Calculated properties

PbZnS2 in P3m1 by revPBE → minimum optical phonon frequency ω_min at the Γ point (imaginary modes negative) 31.86 cm^-1
L12 InAg3, +1.5% biaxial strain in the (110) plane, other dimensions held by SevenNet-l3i5 (machine-learned potential) → minimum optical phonon frequency ω_min at the Γ point (imaginary modes negative) 60.93 cm^-1